P substituting for Co at the Σ9 (221)[1-10] symmetric tilt grain boundary in fluorite CoSi2 (1 solute atom per 1.27 nm²) was studied in r2SCAN (remark: not checked against measurements), where its ΔE_seg for the lowest-energy segregation site, bulk CoSi2 substitutional reference (negative = attractive) equals 0.06 eV.